Computed values

crystal & space group & case & theory & result & experiment \\
\hline
orthorhombic potassium graphite & Fddd & - & r2SCAN & phonon-limited resistivity at 300 K 10.5 μΩ cm & resistivity = 526 μΩ cm (stage-1 graphite intercalation compound, along c, 298 K, conductivity) \\
rhombohedral MgMn5O7F & R3m & - & r2SCAN+U & largest atomic moment 4.22 μB; magnetisation 0.00 T; lead of parallel spins over the best other order -33 meV per magnetic atom & - \\
hexagonal Cu6ZnGe2 & P-62m & - & r2SCAN & bulk modulus 132 GPa & - \\
tetragonal CuInSiTe4 & I-4 & - & r2SCAN & density 5.53 g/cm³; energy above competing phases 16 meV/atom; cohesive energy 3.10 eV/atom & - \\
monoclinic LiNi4O5 & C2/m & - & r2SCAN & magnetisation 0.00 T; lead of parallel spins over the best other order -124 meV per magnetic atom & - \\
hexagonal Zr5CoSb3 & P6_3/mcm & (21-30)-oriented surface, no spin & PBEsol & work function 4.07 eV & - \\
orthorhombic Cs2Rb2Mg3Br2Cl8 & Cmce & temperature: 300 & Boltzmann equation in PET-MAD, on a structure that the potential relaxed and DFT didn't & share of the lattice thermal conductivity that is tunnelling between modes at 300 K by the Boltzmann equation in a learned potential 49.79 %; share of the heat-carrying phonons' scattering that is by four-phonon collisions at 300 K by the Boltzmann equation in a learned potential 17.7 %; free path beyond which half of the heat is carried at 300 K by the Boltzmann equation in a learned potential 5.6 nm; lattice thermal conductivity along a at 300 K by the Boltzmann equation in a learned potential 0.48 W/(m K); lattice thermal conductivity along b at 300 K by the Boltzmann equation in a learned potential 0.28 W/(m K); lattice thermal conductivity along c at 300 K by the Boltzmann equation in a learned potential 0.49 W/(m K) & - \\
triclinic (OF2)(SF6) & P1 & - & BSE on r2SCAN & linear dichroism of the O K edge 24.47 Mb; depth of the O K edge's first peak under the conduction band by the Bethe-Salpeter equation 9.8 eV & - \\
trigonal Ba6PdPt2 & P-3m1 & - & r2SCAN+rVV10 & magnetic moment 0.00 μB per atom & - \\
tetragonal V3WRe & I4mm & - & r2SCAN & bulk modulus 262 GPa & - \\
orthorhombic LiGaAl2O5 & Ima2 & - & r2SCAN & shear modulus 59 GPa; Young's modulus 153 GPa & - \\
trigonal LiAlGe2Si5As2 & P3m1 & - & r2SCAN & shear modulus 35 GPa; Young's modulus 88 GPa & - \\